Within GGA-PBEsol, Nb3Sb (space group P42/mmc) (under -2.4% of biaxial strain in the (001) plane) is found to have a density of states within about 0.4 eV of the Fermi level of 0.549 states/eV per atom. Within PBEsol+D3, a neutral antimony-on-bismuth antisite (SbBi) (site 1 of 3) in a sheet of Bi$_{3}$SbTe$_{6}$ (20-atom supercell, referenced to the pure elements) (remark: doubtful: it includes the strain energy of another functional's geometry) is found to have a defect formation energy of 0.29 eV. A neutral indium-on-silver antisite (InAg) in AISe (space group P4/nmm, tetragonal) (32-atom supercell, referenced to the pure elements) was studied in GGA-PBE (remark: doubtful: it includes the strain energy of another functional's geometry), where its defect formation energy equals -0.89 eV. Within r²SCAN+rVV10, the (11-20) surface of LaY4N5 (space group R-3m) (7.0 Å film) is found to have a surface energy of 2.09 J/m2. Within GGA-PBE, NaAlGe (space group P4/nmm) is found to have a density of states within about 0.2 eV of the Fermi level of 0.141 states/eV per atom. The (111) surface of L12 MnPt3 (space group Pm-3m) (6.7 Å film) was studied in GGA-PBEsol (remark: doubtful), where its spin polarisation near the Fermi level equals 0.19 %. Within GGA-PBEsol, a (0001) slab of t-tellurium (slab thickness = 7.9 Å) is found to have a mean distance to the nearest neighbour of 2.947 Å, a distance between the film's outermost nuclei of 5.571 Å and a shortest distance between two atoms of 2.947 Å. Within DFT-LDA, In substituting for Sn in Sn2SeTe (space group R-3m) (1 in 14) is found to have a substitution energy of 0.19 eV. Within BLYP, a neutral Ta vacancy in TaMoN2 (space group P-3m1) (36-atom cell, from the pure elements) (remark: doubtful: it includes the strain energy of another functional's geometry) is found to have a defect formation energy of -0.25 eV. A neutral aluminum monovacancy (VAl) in CuAl (space group R$\bar{3}$m, rhombohedral) (cell size N$_{atoms}$ = 32) was studied in GGA-PBEsol, where its mean outward shift of the defect site's first shell of neighbours equals -0.020 Å and its largest shift of a host atom equals 0.060 Å. InGa$_{5}$P$_{5}$As (space group P1, triclinic) was studied in GFN1-xTB (tight binding), where its volume equals 23.9 Å³/atom. Within PBE+D3, a sheet of 3R-indium(II) selenide (number of layers: 1) is found to have an ionization energy of 5.96 eV. A sheet of In2SeS (space group P63mc) (3 layers) was studied in MS2 (remark: doubtful), where its electron affinity equals 4.44 eV. A (100) slab of ZnHgF$_{4}$ (space group Cmmm, orthorhombic) (slab thickness = 10.5 Å) was studied in PBEsol+D3(BJ), where its surface energy equals 0.69 J/m2. Within GGA-PBEsol, a (11$\bar{2}$0) slab of In$_{2}$PSb (space group R3m, rhombohedral) (slab thickness = 8.8 Å) is found to have an ionization energy of 4.86 eV. The (110) surface of Pb2SSe (space group P4mm) (18.4 Å film) was studied in r²SCAN, where its electron affinity equals 3.29 eV.